Computed values

r²SCAN+rVV10 shifted to the HSE06 gap predicts that Bi$_{2}$PdK$_{2}$ [#63] has a calculated onset energy in excess of the band gap E$_{g}$ of 0.23 eV, a threshold energy for direct absorption of 10 per micrometer of 0.98 eV, a direct optical absorption coefficient α at λ = 589 nm of 54 per μm and an ideal solar cell efficiency η (thickness L = 0.5 μm, direct absorption) of 19.0 %. r²SCAN+rVV10 shifted to the HSE06 gap gives Cu3P2Se8 [P-3m1] a calculated onset energy in excess of the band gap E$_{g}$ of 0.05 eV, a threshold energy for direct absorption of 10 per micrometer of 1.09 eV, a direct optical absorption coefficient α at λ = 589 nm of 24 per μm and an ideal solar cell efficiency η (thickness L = 0.5 μm, direct absorption) of 29.7 %.